Computed values

optPBE-vdW run on Mn2Co3Al in No. 65 (remark: doubtful: it includes the strain energy of another functional's geometry) finished: enthalpy of formation = -0.22 eV per atom
rev-vdW-DF2 run on TiNbZrS3Se3 in No. 146 finished: enthalpy of formation = -1.26 eV per atom